Simulation summary

bare Pt(111), Si atom (in Cl3Si; bonded to 3 Cl, and to Pt of the surface) of reacted Si2Cl6 (split into Cl3Si (on Pt), Cl2Si (on Pt) and Cl (on Pt)), coverage 0.94 per nm² by r2SCAN+rVV10 (remark: other products may be lower) -> minimum Si–Cl bond length 2.05 Å, d_max(Si–Cl) 2.09 Å, Si–Pt bond length to the surface 2.25 Å, perpendicular height above the outermost heavy atom of the adsorbate-free substrate 2.4 Å